- a-Ga2O3, O atom (bonded to 3 Ga; 3.57 Å from the defect) at interstitial H (charge -1; as H on metal; nearest metals Ga at 1.5 Å, Ga at 2.3 Å, Ga at 3.0 Å, Ga at 3.4 Å and Ga at 3.5 Å): DFT (r2SCAN) (remark: not checked against measurements; a learned potential made the glass; usually not the lowest form at this charge; includes a lasting rearrangement of the glass; without the cell's charged background, about 0.2 eV higher per unit of positive charge; with the core hole its sign may differ) initial-state O 1s binding-energy shift (relative to its element's mean in the defect-free film) -0.20 eV, initial-state O 1s binding-energy shift (relative to the same atom without the defect) 0.09 eV
- a-InGaZnO4, O atom (bonded to 1 In, 2 Ga and 1 Zn; 4.00 Å from the defect) at interstitial H (charge +1; as a hydroxyl; nearest metals Zn at 2.4 Å, Zn at 2.5 Å, Zn at 2.5 Å, In at 2.7 Å and Ga at 2.9 Å): DFT (r2SCAN) (remark: not checked against measurements; a learned potential made the glass; without the cell's charged background, about 0.2 eV higher per unit of positive charge; with the core hole its sign may differ) initial-state O 1s binding-energy shift (relative to its element's mean in the defect-free film) 0.58 eV, initial-state O 1s binding-energy shift (relative to the same atom without the defect) 0.06 eV
- amorphous In-Ga oxide (In:Ga = 1:1), O atom (bonded to 2 In and 1 Ga; 2.23 Å from the defect) at interstitial H (charge +1; as a hydroxyl; nearest metals Ga at 2.5 Å, Ga at 2.6 Å, In at 2.7 Å, In at 3.0 Å and In at 3.0 Å): DFT (r2SCAN) (remark: not checked against measurements; a learned potential made the glass; without the cell's charged background, about 0.2 eV higher per unit of positive charge; with the core hole its sign may differ) initial-state O 1s binding-energy shift (relative to its element's mean in the defect-free film) 0.01 eV, initial-state O 1s binding-energy shift (relative to the same atom without the defect) 0.27 eV
- a-InGaZnO (In:Ga:Zn = 1:1:2), O atom (bonded to 1 Ga and 2 Zn; 2.01 Å from the defect) at interstitial H (charge -1; as a hydroxyl; nearest metals Zn at 2.4 Å, Zn at 2.4 Å, Zn at 2.5 Å, Ga at 2.8 Å and In at 3.0 Å): DFT (r2SCAN) (remark: not checked against measurements; a learned potential made the glass; it may ionize in a larger cell; metals trap two of the electrons, and in HSE06 such forms are almost never as stable as charge +1; without the cell's charged background, about 0.2 eV higher per unit of positive charge; with the core hole its sign may differ) initial-state O 1s binding-energy shift (relative to its element's mean in the defect-free film) -0.49 eV, initial-state O 1s binding-energy shift (relative to the same atom without the defect) 0.17 eV
- non-crystalline In-Zn oxide of metal composition In:Zn = 1:1, O atom (bonded to 1 In and 3 Zn; 3.46 Å from the defect) at an O vacancy (charge +2; the missing O was bonded to 3 In and 1 Zn; nearest metals Zn at 2.1 Å, In at 2.4 Å, In at 2.6 Å, In at 2.7 Å and Zn at 2.8 Å): DFT (r2SCAN) (remark: not checked against measurements; a learned potential made the glass; without the cell's charged background, about 0.2 eV higher per unit of positive charge; with the core hole its sign may differ) initial-state O 1s binding-energy shift (relative to its element's mean in the defect-free film) -0.23 eV, initial-state O 1s binding-energy shift (relative to the same atom without the defect) 0.01 eV
- amorphous In-Ga-Zn oxide (In:Ga:Zn = 2:1:1), O atom (bonded to 1 In, 1 Ga and 1 Zn; 3.86 Å from the defect) at an O vacancy (charge 0; the missing O was bonded to 4 In; nearest metals In at 1.9 Å, In at 2.2 Å, In at 2.6 Å, In at 2.7 Å and Zn at 3.2 Å): DFT (r2SCAN) (remark: not checked against measurements; a learned potential made the glass; with the core hole its sign may differ) initial-state O 1s binding-energy shift (relative to its element's mean in the defect-free film) -0.52 eV, initial-state O 1s binding-energy shift (relative to the same atom without the defect) -0.40 eV
- amorphous In-Ga-Zn oxide (In:Ga:Zn = 5:1:3), O atom (bonded to 4 In; 3.26 Å from the defect) at an O vacancy holding one H (charge +1; as H on metal; the missing O was bonded to 2 In, 1 Ga and 1 Zn; nearest metals Ga at 2.0 Å, In at 2.3 Å, In at 2.5 Å, Zn at 2.5 Å and In at 3.4 Å): DFT (r2SCAN) (remark: not checked against measurements; a learned potential made the glass; without the cell's charged background, about 0.2 eV higher per unit of positive charge; with the core hole its sign may differ) initial-state O 1s binding-energy shift (relative to its element's mean in the defect-free film) 0.09 eV, initial-state O 1s binding-energy shift (relative to the same atom without the defect) 0.33 eV
- a-In2O3, O atom (bonded to 4 In; 3.35 Å from the defect) at interstitial H (charge +1; as a hydroxyl; nearest metals In at 2.6 Å, In at 2.6 Å, In at 2.6 Å, In at 3.1 Å and In at 3.5 Å): DFT (r2SCAN) (remark: not checked against measurements; a learned potential made the glass; without the cell's charged background, about 0.2 eV higher per unit of positive charge; with the core hole its sign may differ) initial-state O 1s binding-energy shift (relative to its element's mean in the defect-free film) 0.08 eV, initial-state O 1s binding-energy shift (relative to the same atom without the defect) -0.02 eV